Calculated properties

| Compound | Symmetry | System | Method | Density of states within about 0.4 eV of the Fermi level [states/eV per atom] |
|---|---|---|---|---|
| PdPtSi<sub>2</sub> | Pmc2<sub>1</sub>, no. 26 | +2.4% biaxial strain in the (010) plane, indexed on the ordered cell | DFT (PBE) | 0.255 |
| Ge<sub>3</sub>Pd<sub>3</sub>TaTi<sub>2</sub> | Amm2, no. 38 | - | DFT (PBE) | 0.625 |